{"formula": "ScInAl₂O₆", "sg": "Cm", "xc": "PBE", "remark": "doubtful: it includes the strain energy of another functional's geometry", "energy of mixing from InAlO3 and ScAlO3 in the C2/m structure [meV/atom]": 5.517}